First-principles data

| Formula | Case | Functional | Remark | Change in slab spin moment due to the molecular overlayer (ferromagnetic state) [μB per molecule] |
|---|---|---|---|---|
| bare Co(0001) | ordered monolayer of the thiol C11H24OS (R-SH → RS* + ½ H2, R = 11-hydroxyundecyl), 4.76 molecules per nm², 1 per cell | optB88-vdW on rev-vdW-DF2 geometries | not checked against measurements; uncertain by about 0.2 μB | -0.6 |